Calculated properties

crystal	system	theory	remark	result
gaseous PtMe2(cod)	name: (1,5-cyclooctadiene)dimethylplatinum	G0W0@ωB97X-D3(BJ)//ωB97X-D3(BJ)	not checked against measurements	binding energy of occupied level 1, counted from the highest, with levels of like energy grouped 7.9 eV; binding energy of occupied level 2, counted from the highest, with levels of like energy grouped 8.8 eV; binding energy of occupied level 3, counted from the highest, with levels of like energy grouped 9.0 eV; binding energy of occupied level 4, counted from the highest, with levels of like energy grouped 9.0 eV; binding energy of occupied level 5, counted from the highest, with levels of like energy grouped 9.2 eV; binding energy of occupied level 6, counted from the highest, with levels of like energy grouped 11.3 eV
gaseous AlMe2(OtBu)	name: (tert-butoxo)dimethylaluminium	G0W0@ωB97X-D3(BJ)//ωB97X-D3(BJ)	-	binding energy of occupied level 1, counted from the highest, with levels of like energy grouped 9.8 eV
gaseous Hf(MeCp)2(OMe)	name: methoxobis(methylcyclopentadienyl)hafnium	G0W0@ωB97X-D3(BJ)//ωB97X-D3(BJ)	not checked against measurements	binding energy of occupied level 1, counted from the highest, with levels of like energy grouped 5.2 eV; binding energy of occupied level 2, counted from the highest, with levels of like energy grouped 8.0 eV; binding energy of occupied level 3, counted from the highest, with levels of like energy grouped 8.6 eV; binding energy of occupied level 4, counted from the highest, with levels of like energy grouped 8.9 eV; binding energy of occupied level 5, counted from the highest, with levels of like energy grouped 9.0 eV; binding energy of occupied level 6, counted from the highest, with levels of like energy grouped 9.9 eV
gaseous NHCl2	name: dichloroamine	G0W0@ωB97X-D3(BJ)//ωB97X-D3(BJ)	-	binding energy of occupied level 1, counted from the highest, with levels of like energy grouped 10.5 eV; binding energy of occupied level 2, counted from the highest, with levels of like energy grouped 11.9 eV; binding energy of occupied level 3, counted from the highest, with levels of like energy grouped 12.6 eV; binding energy of occupied level 4, counted from the highest, with levels of like energy grouped 15.0 eV; binding energy of occupied level 5, counted from the highest, with levels of like energy grouped 16.4 eV; binding energy of occupied level 6, counted from the highest, with levels of like energy grouped 17.7 eV
gaseous Al(MeCp)Me2	name: dimethyl(methylcyclopentadienyl)aluminium	G0W0@ωB97X-D3(BJ)//ωB97X-D3(BJ)	-	binding energy of occupied level 1, counted from the highest, with levels of like energy grouped 8.1 eV
gaseous CuCl(vtms)	name: chloro(vinyltrimethylsilane)copper	G0W0@ωB97X-D3(BJ)//ωB97X-D3(BJ)	not checked against measurements	binding energy of occupied level 1, counted from the highest, with levels of like energy grouped 9.4 eV; binding energy of occupied level 2, counted from the highest, with levels of like energy grouped 9.5 eV; binding energy of occupied level 3, counted from the highest, with levels of like energy grouped 9.5 eV; binding energy of occupied level 4, counted from the highest, with levels of like energy grouped 10.5 eV; binding energy of occupied level 5, counted from the highest, with levels of like energy grouped 10.7 eV; binding energy of occupied level 6, counted from the highest, with levels of like energy grouped 10.8 eV
gaseous GeMe2(SiH3)	name: dimethyl(silyl)germanium	G0W0@ωB97X-D3(BJ)//ωB97X-D3(BJ)	not checked against measurements	binding energy of occupied level 1, counted from the highest, with levels of like energy grouped 7.5 eV; binding energy of occupied level 2, counted from the highest, with levels of like energy grouped 9.9 eV; binding energy of occupied level 3, counted from the highest, with levels of like energy grouped 10.2 eV; binding energy of occupied level 4, counted from the highest, with levels of like energy grouped 10.8 eV; binding energy of occupied level 5, counted from the highest, with levels of like energy grouped 12.5 eV; binding energy of occupied level 6, counted from the highest, with levels of like energy grouped 14.0 eV
gaseous WCl5(NH2)	name: amidopentachlorotungsten	G0W0@ωB97X-D3(BJ)//ωB97X-D3(BJ)	not checked against measurements	binding energy of occupied level 1, counted from the highest, with levels of like energy grouped 10.5 eV; binding energy of occupied level 2, counted from the highest, with levels of like energy grouped 11.0 eV; binding energy of occupied level 3, counted from the highest, with levels of like energy grouped 11.2 eV; binding energy of occupied level 4, counted from the highest, with levels of like energy grouped 11.3 eV; binding energy of occupied level 5, counted from the highest, with levels of like energy grouped 11.6 eV; binding energy of occupied level 6, counted from the highest, with levels of like energy grouped 12.0 eV
gaseous NBr	name: nitrogen monobromide	G0W0@ωB97X-D3(BJ)//ωB97X-D3(BJ)	not checked against measurements	binding energy of occupied level 1, counted from the highest, with levels of like energy grouped 10.8 eV; binding energy of occupied level 2, counted from the highest, with levels of like energy grouped 12.6 eV; binding energy of occupied level 3, counted from the highest, with levels of like energy grouped 13.3 eV; binding energy of occupied level 4, counted from the highest, with levels of like energy grouped 14.4 eV; binding energy of occupied level 5, counted from the highest, with levels of like energy grouped 14.5 eV; binding energy of occupied level 6, counted from the highest, with levels of like energy grouped 20.7 eV
gaseous GaH3(C2H4)	name: (ethylene)trihydridogallium	G0W0@ωB97X-D3(BJ)//ωB97X-D3(BJ)	-	binding energy of occupied level 1, counted from the highest, with levels of like energy grouped 10.7 eV
gaseous BCl3(thf)	name: trichloro(tetrahydrofuran)boron	G0W0@ωB97X-D3(BJ)//ωB97X-D3(BJ)	-	binding energy of occupied level 1, counted from the highest, with levels of like energy grouped 10.4 eV; binding energy of occupied level 2, counted from the highest, with levels of like energy grouped 10.8 eV; binding energy of occupied level 3, counted from the highest, with levels of like energy grouped 11.4 eV; binding energy of occupied level 4, counted from the highest, with levels of like energy grouped 11.5 eV; binding energy of occupied level 5, counted from the highest, with levels of like energy grouped 11.7 eV; binding energy of occupied level 6, counted from the highest, with levels of like energy grouped 12.3 eV
gaseous Rh(CNMe)	name: (methyl isocyanide)rhodium	G0W0@ωB97X-D3(BJ)//ωB97X-D3(BJ)	not checked against measurements	binding energy of occupied level 1, counted from the highest, with levels of like energy grouped 6.3 eV; binding energy of occupied level 2, counted from the highest, with levels of like energy grouped 7.0 eV; binding energy of occupied level 3, counted from the highest, with levels of like energy grouped 7.5 eV; binding energy of occupied level 4, counted from the highest, with levels of like energy grouped 8.0 eV; binding energy of occupied level 5, counted from the highest, with levels of like energy grouped 8.7 eV; binding energy of occupied level 6, counted from the highest, with levels of like energy grouped 12.4 eV